MACE-MPA-0 (machine-learned potential) run on TaRhAu in I4mm (remark: without LO-TO splitting) finished: maximum zone-center phonon frequency (no LO-TO splitting) = 183 cm⁻¹
PBEsol run on Be2Mg3SSe4 in I-4m2 (remark: doubtful) finished: direction-averaged hole mass mh (harmonic mean) = 0.550 m_0
BEEF-vdW run on Ca2Y2O4IBr in P4mm (remark: doubtful) finished: direction-averaged hole mass mh (harmonic mean) = 1.614 m_0
PBEsol run on Ti2Fe2Rh2InAl in P-4m2 finished: elastic stiffness c33 = 332.8 GPa, elastic stiffness c44 = 111.8 GPa, Poisson's ratio (Voigt–Reuss–Hill average) = 0.280, longitudinal sound speed in the polycrystalline material = 6.386 km/s, aggregate shear-wave velocity VS = 3.529 km/s, elastic Debye temperature θD = 490.7 K
HSE06 run on Ga4AlSb2As3 in Imm2 finished: calculated Eg (direct) = 1.035 eV
r2SCAN run on CaMg2Hf9C3 in P-3m1 finished: mass per unit volume = 10.07 g/cc, mean distance to the closest neighbouring atom = 2.465 Å, a-axis length = 6.461 Å, lattice constant c = 7.897 Å, mean C-site bond distance (CN = 6) = 2.283 Å
rev-vdW-DF2 run on PdNb2Se6 in C2/m finished: volume per atom = 21.6 A^3/atom
PET-OMat-S (machine-learned potential) run on Pd3In7 in Im-3m finished: volume per atom = 22.3 A^3/atom